Calculated properties

Formula & Symmetry & Case & Theory & Result \\
\hline
Zr$_{2}$FeSi$_{2}$ & C2/m & - & LDA & theoretical band gap 0.00 eV \\
LaSrZn$_{2}$Sn$_{2}$ & P-3m1 & - & r2SCAN & volume 27.4 Å³/atom \\
Au2CdGeSe2Te2 & Fmm2 & - & PBEsol & density of states within about 0.2 eV of the Fermi level 0.139 states/eV per atom \\
CaGe$_{4}$O$_{9}$ & C2 & (010) biaxial strain, ε = -1% & r2SCAN & volume 12.0 Å³/atom \\